DFT results

According to RPBE + dilute-defect thermodynamics, hafnium disilicide (HfSi$_2$) in Cmcm (0.2 at.% excess Si) (remark: the same calculation in r2SCAN missed its lab check on diffusion in compounds; a lower path may exist) has a Q$_{eff}$ (Hf vacancy, ∥ c, 300 °C), formation plus migration of 5.12 eV, a Q$_{eff}$ ∥ c (300 °C, Si antisite-vacancy pair, formation + migration) of 3.99 eV, a Q$_{eff}$ for c-axis diffusion via divacancies at 300 °C, E$_f$ + E$_m$ of 3.18 eV and an effective diffusion activation energy, interstitial Hf, c direction, 300 °C, including formation and migration contributions of 7.58 eV.
At the TASK level, V_O near the a-Al$_2$O$_3$/a-In$_3$GaZn$_2$O$_8$ interface (4.2 Å into the amorphous In3GaZn2O8 from interface 2, at a site bonded to 3 In) (remark: one site in one model; a metastable level in HSE06; the glass itself may hold the carrier; the same calculation in HSE06 missed its lab check) shows a (+1/0) charge transition level above the a-In$_3$GaZn$_2$O$_8$ VBM of 1.26 eV.
According to rev-vdW-DF2, cyclo[CH2CH2CH2CH2CHCH] adsorbed on Ru(10-11) has a closest C(ads)–Ru(surf) contact of 2.15 Å, a closest H(ads)–Ru(surf) contact of 1.96 Å, a C-H bond length of the adsorbed species of 1.15 Å and a max. C-C bond length (adsorbate) of 1.53 Å.
At the B2GP-PLYP-D3(BJ)//ωB97X-D3(BJ) level, the gas-phase dissociative electron attachment e⁻ + Ir(Me-amd)(CO)2 → Ir(Me-amd)(CO)⁻ (rearranged) + CO (Me-amd: N,N'-dimethylacetamidinato) (remark: not checked against measurements) shows a thermochemical threshold at 0 K of 1.66 eV.